DFT results

According to transition-state theory with Eckart tunneling on ωB97M-V//ωB97X-D3(BJ), the gas-phase abstraction Ir(Me-amd)(CO)2 + NH2 → Ir(CH3NC(CH2)NCH3)(CO)2 + NH3 (Me-amd: N,N'-dimethylacetamidinate) (remark: not checked against measurements) has a log10 of the rate constant in cm³ molecule⁻¹ s⁻¹ (100 °C, high-pressure limit) of -16.9, a log10 of the rate constant in cm³ molecule⁻¹ s⁻¹ (200 °C, high-pressure limit) of -16.3, a log10 of the rate constant in cm³ molecule⁻¹ s⁻¹ (300 °C, high-pressure limit) of -15.8 and a log10 of the rate constant in cm³ molecule⁻¹ s⁻¹ (400 °C, high-pressure limit) of -15.4.
At the r2SCAN+rVV10 on r2SCAN geometries level, interstitial Ir in amorphous Nb₂O₅ (charge state -1, E_F at midgap, averaged over the lowest-energy site of each cell) (remark: not checked against measurements; a learned potential made the glass; the glass settled further in some cells) shows a solution energy (against bulk Ir) of 3.66 eV and a solution energy (against a free Ir atom) of -3.91 eV.
At the r²SCAN level, the recoil ejection of F from the surface of fluorinated monoclinic ZrO₂(1̄11) surface with 18.0 F atoms per nm² (F atom 0.86 Å below the topmost atom, with 2 F-Zr bonds to the surface, recoil along the outward surface normal, 1.33 nm² cell, 0 K) (remark: not checked against measurements) shows a frozen-atom removal energy (to take neutral F far away with every atom frozen) of 6.88 eV.
According to r²SCAN, Co on Ge's site in rutile GeO2 in P42/mnm (charge -1) has a Bader charge of O (mean over 6 atoms 1.9 Å from the defect's centre) of -1.21 e, a Bader charge of Ge (mean over 2 atoms 2.8 Å from the defect's centre) of 2.58 e, a Bader charge of O (mean over 4 atoms 3.4 Å from the defect's centre) of -1.29 e and a Bader charge of Ge (mean over 3 atoms 3.4 Å from the defect's centre) of 2.58 e.